First-principles data

Task: estimate the MS-B86bl result for Ti3TaIn2 in P4/mmm.
Answer: electronic DOS in a window of about ±0.4 eV centered on the Fermi energy 0.841 states/eV per atom

Task: estimate the r²SCAN-L result for CaTaAs2 in R-3m.
Answer: electronic DOS in a window of about ±0.4 eV centered on the Fermi energy 0.455 states/eV per atom

Q: What does HSE06 give for an Ir dopant on a Pt site (next to 3 Ag and 9 Pt) in trigonal Pt3Ag2 in P-3m1 (1 of 21 replaced)?
A: The electronic DOS in a window of about ±0.4 eV centered on the Fermi energy is 0.546 states/eV per atom.

Task: estimate the PBEsol result for a Ga dopant on a B site (next to 1 C) in rhombohedral B6C in R-3m (1 of 48 replaced) (remark: doubtful: the cell isn't fully relaxed).
Answer: electronic DOS in a window of about ±0.4 eV centered on the Fermi energy 0.147 states/eV per atom

Task: estimate the HSE06 result for F substituting for N in δ-WN in P-6m2 (5.56% F).
Answer: electronic DOS in a window of about ±0.4 eV centered on the Fermi energy 0.321 states/eV per atom

Task: estimate the r2SCAN result for a B dopant on an Al site in CuAl2O4 spinel (1 of 16 replaced).
Answer: electronic DOS in a window of about ±0.4 eV centered on the Fermi energy 0.142 states/eV per atom, spin polarisation of the electronic states near the Fermi level -92.62 %, total spin moment per cell 8 μ_B and highest spin magnetic moment among all atomic sites 0.706 μ_B

Task: estimate the HSE06 result for hexagonal Ta3GaC2 in P63/mmc.
Answer: electronic DOS in a window of about ±0.4 eV centered on the Fermi energy 0.148 states/eV per atom

Q: What does AM05 give for a Re dopant on a Mo site in cubic TaMoNiAl in F-43m (with 25% rhenium) (remark: doubtful: the average over energy may be far from the value at the Fermi level itself, and can even change the other way)?
A: The electronic DOS in a window of about ±0.4 eV centered on the Fermi energy is 0.628 states/eV per atom.

Task: estimate the PBEsol result for Sn substituting for Zr (next to 2 C and 4 N) in Hf3Zr3CN3 in P1 (1 in 9).
Answer: electronic DOS in a window of about ±0.4 eV centered on the Fermi energy 0.485 states/eV per atom

Task: estimate the r2SCAN result for tetragonal Fe14AlSi in P4/mmm.
Answer: electronic DOS in a window of about ±0.4 eV centered on the Fermi energy 0.581 states/eV per atom, spin polarisation of the electronic states near the Fermi level -38.97 % and highest spin magnetic moment among all atomic sites 2.801 μ_B

Task: estimate the PBEsol result for a neutral Co-on-Ge antisite defect (10-fold site) in orthorhombic Co5Ge3 in Cmmm (32 atoms/cell).
Answer: electronic DOS in a window of about ±0.4 eV centered on the Fermi energy 0.884 states/eV per atom, spin polarisation of the electronic states near the Fermi level -21.41 %, total spin moment per cell 9.51 μ_B and highest spin magnetic moment among all atomic sites 1.864 μ_B

Q: What does PBEsol give for Pb substituting for Bi in Pd6ZnBi in P4/mmm (1 in 4)?
A: The electronic DOS in a window of about ±0.4 eV centered on the Fermi energy is 0.706 states/eV per atom.

Task: estimate the r²SCAN+SOC result for an Al dopant on a Ga site in tetragonal Zr2PdGa in P4/mmm (with 25% aluminum).
Answer: electronic DOS in a window of about ±0.4 eV centered on the Fermi energy 0.733 states/eV per atom

Task: estimate the PBEsol result for an As dopant on a Si site (14-fold site) in orthorhombic Ti2NbSi6 in C222 (1 of 24 replaced).
Answer: electronic DOS in a window of about ±0.4 eV centered on the Fermi energy 0.310 states/eV per atom

Q: What does PBEsol give for tetragonal Nb2WGe2 in P4/mbm?
A: The electronic DOS in a window of about ±0.4 eV centered on the Fermi energy is 0.616 states/eV per atom, the Voigt–Reuss–Hill shear modulus is 105.2 GPa, the VRH-averaged elastic modulus E is 270.5 GPa, the elastic stiffness c11 is 343.5 GPa, the elastic stiffness c12 is 164.4 GPa and the elastic stiffness c13 is 152.8 GPa.

Q: What does HSE06 give for a neutral Sn-on-Cu antisite defect (next to 10 Cu and 2 Sn) in tetragonal Cu8Sn in I4/mmm (27 atoms/cell)?
A: The electronic DOS in a window of about ±0.4 eV centered on the Fermi energy is 0.241 states/eV per atom.

Task: estimate the PBEsol result for a Ga dopant on a Ge site (site 1 of 4) in triclinic Ge4C in P-1 (1 of 24 replaced).
Answer: electronic DOS in a window of about ±0.4 eV centered on the Fermi energy 0.103 states/eV per atom

Task: estimate the r2SCAN result for a neutral Co vacancy in rhombohedral Co2PtNiAl4 in R-3m (32 atoms/cell) (remark: doubtful).
Answer: electronic DOS in a window of about ±0.4 eV centered on the Fermi energy 0.249 states/eV per atom, spin polarisation of the electronic states near the Fermi level 9.55 %, total spin moment per cell 7.732 μ_B and highest spin magnetic moment among all atomic sites 1.319 μ_B

Task: estimate the LDA result for NiAs-type PtSn in P63/mmc.
Answer: electronic DOS in a window of about ±0.4 eV centered on the Fermi energy 0.393 states/eV per atom

Task: estimate the HSE12s result for a Sc dopant on a Pt site in L12 TiPt3 in Pm-3m (with 8.33% scandium) (remark: doubtful).
Answer: electronic DOS in a window of about ±0.4 eV centered on the Fermi energy 0.563 states/eV per atom

Task: estimate the r²SCAN+SOC result for a Hf dopant on a Ti site in hexagonal TiIrGe in P-62c (1 of 12 replaced).
Answer: electronic DOS in a window of about ±0.4 eV centered on the Fermi energy 0.365 states/eV per atom

Task: estimate the r2SCAN result for Si substituting for C (next to 4 Hf and 2 Nb) in Hf3NbC4 in Cmmm (1 in 16).
Answer: electronic DOS in a window of about ±0.4 eV centered on the Fermi energy 0.226 states/eV per atom

Q: What does PBEsol give for monoclinic Y5MoWS12 in C2 (remark: doubtful: a missing or small moment may come from starting with too little spin, or none)?
A: The electronic DOS in a window of about ±0.4 eV centered on the Fermi energy is 0.263 states/eV per atom and the ΔE_mix vs. C2/m Y5Mo2S12 and C2/m Y5W2S12 is -2.213 meV atom⁻¹.

Q: What does PBEsol give for Fe5Pd7 in C2/m?
A: The electronic DOS in a window of about ±0.4 eV centered on the Fermi energy is 0.863 states/eV per atom, the spin polarisation of the electronic states near the Fermi level is -51.38 %, the Voigt–Reuss–Hill shear modulus is 62.57 GPa, the VRH-averaged elastic modulus E is 169.5 GPa, the highest spin magnetic moment among all atomic sites is 3.170 μ_B and the polycrystalline Poisson's ratio ν (Hill average) is 0.354.